Calculated properties

According to HSE06, an O vacancy near the interface of SiO2 on Si(110) (0.6 Å into the amorphous SiO2 from interface 2, at a site bonded to 2 Si) (remark: one site in one model; one charge is only metastable; not converged with the cell's size; this method missed its lab check) has an energy level above the valence band of silicon for a vertical change of charge state from +2 to +1 of 0.22 eV, an E_rel (q: +2 → +1, after the vertical transition) of 0.26 eV and an offset ΔQ of the potential energy minima in the configuration coordinate diagram, +2/+1 of 2.4 amu^½ Å.